| compound | symmetry | system | functional | remark | E_f [eV] |
|---|---|---|---|---|---|
| PdAu3Ag5Sn3 | P3m1 | neutral Ag vacancy (site 3 of 5), 48-atom cell, from the pure elements | GAM | doubtful: it includes the strain energy of another functional's geometry | 0.96 |